Computed values

[r²SCAN+rVV10] LaCl3(10-10) surface, top La atom (originally bonded to 8 Cl) carrying 1 SCH3 (the surface has 1 Cl fewer), surface unit cell of 1.96 nm²: atomic charge of La from Bader analysis = 2.12 e, sum of the Bader charges of the ligands = -0.58 e, outward atomic displacement of La = 0.02 angstrom, length of the shortest bond between La and a surface atom = 2.89 angstrom, number of surface bonds retained by the La atom = 7